Q: What does r2SCAN give for tin monocarbide in P-6m2, #187?
A: The electronic DOS in a window of about ±0.2 eV centered on the Fermi energy is 0.444 states/eV per atom and the mean Fermi velocity ⟨v_F⟩ is 8.237 10⁵ m/s.

Task: estimate the SCAN result for manganese monotelluride in P6_3/mmc, #194 (at 1 GPa) (remark: doubtful).
Answer: electronic DOS in a window of about ±0.2 eV centered on the Fermi energy 0.062 states/eV per atom

Task: estimate the AM05 result for cubic perovskite BaNbO3 in Pm-3m (-3% biaxial strain in the (001) plane, other dimensions held).
Answer: electronic DOS in a window of about ±0.2 eV centered on the Fermi energy 0.222 states/eV per atom

Q: What does PBE+D3 give for Cu2CdZnO4 in Pm?
A: The electronic DOS in a window of about ±0.2 eV centered on the Fermi energy is 0.758 states/eV per atom.

Q: What does PBE give for GaAlMn6C2 in P4/mmm, #123 (on the lattice of Mn6InGaC2)?
A: The electronic DOS in a window of about ±0.2 eV centered on the Fermi energy is 0.735 states/eV per atom, the spin polarisation in the vicinity of the Fermi level is -39.11 % and the maximum local spin moment is 2.574 μB.

Task: estimate the LDA result for Mn2SbP2 in P6_3/mmc, #194.
Answer: electronic DOS in a window of about ±0.2 eV centered on the Fermi energy 0.698 states/eV per atom, spin polarisation in the vicinity of the Fermi level -19.47 % and maximum local spin moment 1.954 μB

Q: What does PBE give for α-Sn in Fd-3m (+1.6% uniaxial strain along [001])?
A: The electronic DOS in a window of about ±0.2 eV centered on the Fermi energy is 0.090 states/eV per atom.

Q: What does SCAN give for HfNbN2 in P-6m2?
A: The electronic DOS in a window of about ±0.2 eV centered on the Fermi energy is 0.327 states/eV per atom and the mean Fermi velocity ⟨v_F⟩ is 4.784 10⁵ m/s.

Q: What does AM05 give for hafnium(III) nitride in P6_3/mmc, #194?
A: The electronic DOS in a window of about ±0.2 eV centered on the Fermi energy is 0.255 states/eV per atom.

Q: What does r2SCAN give for NbTa2TiN4 in R3m, #160 (at 4 GPa)?
A: The electronic DOS in a window of about ±0.2 eV centered on the Fermi energy is 0.412 states/eV per atom.

Q: What does r2SCAN give for MnNi2Ge in Fm-3m, #225 (on the lattice of Ni2MnSn)?
A: The electronic DOS in a window of about ±0.2 eV centered on the Fermi energy is 0.685 states/eV per atom, the mean Fermi velocity ⟨v_F⟩ is 4.227 10⁵ m/s, the spin polarisation in the vicinity of the Fermi level is -35.05 % and the maximum local spin moment is 3.919 μB.

Task: estimate the PBE result for CdNa in Pmmn, #59.
Answer: electronic DOS in a window of about ±0.2 eV centered on the Fermi energy 0.390 states/eV per atom